Computed values

DD-PBE0 on HSE06 geometries gives the lithium-lithium pair (Li_Ga–Li_Ga) in beta-gallium oxide (charge -1, spin 1/2, on the Ga site with 4 O at a mean 1.84 Å and the Ga site with 4 O at a mean 1.84 Å, about C2 symmetry, nucleus: Ga with 6 O at 1.92 to 2.11 Å, 4.46 Å from the atom with the most spin, mean of 2 alike) a C_Q(⁶⁹Ga) of 13.4 MHz and a net unpaired spin inside the atomic Voronoi polyhedron of 0.000 electrons.
HSE06 gives the arsenic-fluorine pair (As_N–Fᵢ) in wurtzite gallium nitride (charge 0, spin 1/2, about Cs symmetry, nucleus: Ga with 4 N at 1.93 to 1.95 Å, 4.5 Å from the atom with the most spin, mean of 2 alike) (remark: this charge is never the stable one) a C_Q(⁶⁹Ga) of 6.59 MHz, a η_EFG of 0.61, a net unpaired spin inside the atomic Voronoi polyhedron of 0.003 electrons, an integrated p spin density inside the atomic PAW sphere of 0.002 electrons and a N_d↑ − N_d↓ in the atom's PAW sphere of 0.002 electrons.
r2SCAN on HSE06 geometries predicts that Rh on Ga's site in InGaZnO4 (P2/m) (Ga and Zn ordered in rows, charge 0, spin 1, about Cs symmetry, nucleus: Ga with 5 O at 1.90 to 2.08 Å, 3.07 Å from the atom with the most spin) has a C_Q(⁶⁹Ga) of 9.26 MHz and a net unpaired spin inside the atomic Voronoi polyhedron of -0.002 electrons.